Computed values

Formula	Symmetry	Case	Theory	Remark	Result
Rb2Mn3S4 (rubidium manganese sulfide)	Ibam, No. 72	-	PBEsol	not the ground state; doubtful: it relaxed to a cell whose proportions differ from the given one's by over 8%	largest spin moment on one atom 4.230 μB
Zr5NbB4C	C2/m	-	HSE06	-	volume 15 Å³ per atom
Ti5Si (titanium silicide)	Cmmm, No. 65	(100)-oriented surface, 5.9 Å film	HISS	doubtful: it includes the strain energy of another functional's geometry	surface energy 1.9 J/m²
delafossite AgAlO2	R-3m	Rh substituting for Al, 1 in 13	PBEsol	-	substitution energy 5.7 eV
GaAlS3 (gallium aluminum sulfide)	R32, No. 155	phosphorus substitutional on sulfur (PS) (site 1 of 2), 1 in 24	AM05	-	net spin moment of the cell 0.998 μB; largest spin moment on one atom 0.242 μB
(010) Ga4P3Sb surface	Cm, No. 8	7.9 Å film	AM05	-	electron affinity 3.8 eV
ScIn3AlN5 (scandium indium aluminum nitride)	Imm2, No. 44	(100)-oriented surface, 6.9 Å film	r2SCAN	-	mean distance to the nearest neighbour 2.029 Å; distance between the film's outermost nuclei 6.518 Å; shortest distance between two atoms 1.857 Å
Sc2BiTe (scandium bismuth telluride)	R-3m, No. 166	-	PBEsol	-	density of states within about 0.4 eV of the Fermi level 0.558 states/eV per atom
Mo3Ni2N (molybdenum nickel nitride)	P4132, No. 213	neutral missing nickel atom (VNi), 24-atom cell, from the pure elements	BEEF-vdW	doubtful: it includes the strain energy of another functional's geometry	formation energy 2.4 eV
Ac2SH4	R-3m	neutral Ac vacancy, 49-atom cell	DD-r2SCANH	-	theoretical gap between filled and empty levels 1.592 eV; net spin moment of the cell 3 μB; largest spin moment on one atom 0.088 μB
palmierite-type Sr3V2O8	-	cerium substitutional on strontium (Ce_Sr) (6-fold site), 1 in 6	r2SCAN	doubtful: the cell isn't fully relaxed	substitution energy 0.2 eV
CaNiSb2 (calcium nickel antimonide)	P4/nmm, No. 129	(100)-oriented surface, 8.6 Å film	HSE06	doubtful	density of states within about 0.2 eV of the Fermi level 0.217 states/eV per atom
Sn2Si3C2Ge3	I-4m2	Pb substituting for Si (next to 4 C), 1 in 15	BEEF-vdW	-	density of states within about 0.4 eV of the Fermi level 0.152 states/eV per atom
TiTaNiAu intermetallic	P4mm, No. 99	(110)-oriented surface, 9.0 Å film	LDA	doubtful: it includes the strain energy of another functional's geometry	surface energy 2.2 J/m²
Ir3Cu4Al3 intermetallic	P2/m, No. 10	-	PBEsol	-	lowest optical phonon at the zone centre (negative if imaginary) 73.14 cm⁻¹
Mg2Zn3Ga4 intermetallic	Fmmm, No. 69	(110)-oriented surface, 4.4 Å film	BEEF-vdW	doubtful: the cells may differ in a second way, such as a distortion that only some of them made, so their differences needn't come from the stated change	density of states within about 0.2 eV of the Fermi level 0.288 states/eV per atom
Sr2MgGa3Sn4	P-4m2	neutral Mg-on-Sr antisite, 30-atom cell	r2SCAN	-	mean outward shift of the defect site's first shell of neighbours -0.047 Å; largest shift of a host atom 0.191 Å
Sc5O2	P-1	V substituting for Sc (site 3 of 3), 1 in 20	HSE06	-	density of states within about 0.4 eV of the Fermi level 0.581 states/eV per atom
Mg23MnB8N24	I4mm, No. 107	-	r2SCAN+rVV10	-	theoretical widest gap near the Fermi level 0.614 eV; theoretical gap between filled and empty levels 0.614 eV
SrY2Al9 intermetallic	R-3m, No. 166	neutral yttrium interstitial (Y_i), 48-atom cell, from the pure elements	PBEsol	-	formation energy 2.7 eV
K2ScRuO6 (potassium scandium ruthenium oxide)	Fm-3m, No. 225	calcium substitutional on scandium (CaSc), 1 in 4	OFR2	doubtful: it includes the strain energy of another functional's geometry	substitution energy 3.4 eV
CaCuSn intermetallic	P4/nmm, No. 129	-	PET-OMat-S (machine-learned potential)	-	volume 24 Å³ per atom
Nb2Cr	I4/mmm	neutral O interstitial, 27-atom cell	r2SCAN	-	largest shift of a host atom 0.160 Å
In2Al4PAs5	Cm, No. 8	silicon substitutional on arsenic (SiAs) (site 3 of 5), 1 in 15	HSE06	-	theoretical widest gap near the Fermi level 1.430 eV; theoretical gap between filled and empty levels 0.000 eV